Computed values

α-Zn₃V₂O₈ | r²SCAN | thermal pressure coefficient along the a axis at 300 K: 4.3 MPa/K | compressive thermal stress along b per unit temperature rise in a fixed cell at 300 K: 3.5 MPa/K | temperature derivative of thermal pressure in the c direction at 300 K: 3.3 MPa/K